## F loss from TiF<sub>3</sub>* to give TiF<sub>2</sub>* and F* on Si-terminated C49-TiSi<sub>2</sub>(021) (a axis shortest, b axis longest)
rev-vdW-DF2 results
remark: the surface itself rearranges
Ti-F bond length in the transition state (breaking bond): 3.04 angstrom
ν‡ (magnitude of the imaginary frequency, fixed slab): 71 cm^-1
q<sub>ads</sub>(TS), net Bader charge: -0.61 e
ZPVE correction to the forward barrier height: -0.02 eV

## splitting of Ti(NH<sub>2</sub>)(HF)F<sub>2</sub>* into Ti(NH<sub>2</sub>)F<sub>2</sub>* + HF* on the mixed nitrogen/titanium-terminated TiN(100) surface
rev-vdW-DF2 results
remark: freeing the products takes more than this barrier; a reactant or product has no intact minimum
Ti-F bond length in the transition state (breaking bond): 3.26 angstrom
ν‡ (magnitude of the imaginary frequency, fixed slab): 35 cm^-1
q<sub>ads</sub>(TS), net Bader charge: -0.37 e
ZPVE correction to the forward barrier height: 0.01 eV